Calculated properties

C10H10Cl2HgN6O2 [P-1] by r2SCAN+rVV10 -> minimum nitrogen–hydrogen bond distance d_min 1.01 Å, minimum carbon–hydrogen bond distance d_min 1.08 Å, minimum carbon–oxygen bond distance d_min 1.24 Å, minimum carbon–nitrogen bond distance d_min 1.33 Å, minimum mercury–chlorine bond distance d_min 2.51 Å
Ca2FeAl2Si4BO16 [P-1] by r2SCAN+U -> minimum boron–oxygen bond distance d_min 1.41 Å, minimum silicon–oxygen bond distance d_min 1.59 Å, minimum aluminum–oxygen bond distance d_min 1.79 Å, minimum iron–oxygen bond distance d_min 1.90 Å, minimum calcium–oxygen bond distance d_min 2.20 Å
SrIr6Ge3Si [P-6m2] by DFT-r2SCAN -> minimum iridium–silicon bond distance d_min 2.44 Å, minimum iridium–germanium bond distance d_min 2.48 Å, minimum strontium–germanium bond distance d_min 3.10 Å
MgGa5 [Cm] by DFT-r2SCAN -> smallest gallium–gallium separation d_min 2.76 Å, minimum magnesium–gallium bond distance d_min 2.84 Å
Sc9HfZr2 [P4/mmm] by DFT-r2SCAN -> smallest scandium–scandium separation d_min 3.23 Å, minimum scandium–zirconium bond distance d_min 3.23 Å, minimum scandium–hafnium bond distance d_min 3.25 Å
PrTeI [Pmmn] by r2SCAN+rVV10 -> minimum praseodymium–iodine bond distance d_min 3.17 Å, minimum praseodymium–tellurium bond distance d_min 3.25 Å
Ti2VPtN [P4/mmm] by DFT-r2SCAN -> minimum vanadium–nitrogen bond distance d_min 1.95 Å, minimum titanium–nitrogen bond distance d_min 2.06 Å, minimum titanium–platinum bond distance d_min 2.83 Å
K2NiO2 [I4/mmm] by r2SCAN+U -> minimum nickel–oxygen bond distance d_min 1.70 Å, minimum potassium–oxygen bond distance d_min 2.71 Å